DFT results

Calculations on SrLaPt in Pnma with r²SCAN+rVV10 yield a shear modulus of 16 GPa and a Young's modulus of 43 GPa.
With r²SCAN+U, we obtain for monoclinic LuWO4 (lutetium tungsten oxide) in P2/c, monoclinic a shear modulus of 75 GPa and a Young's modulus of 198 GPa.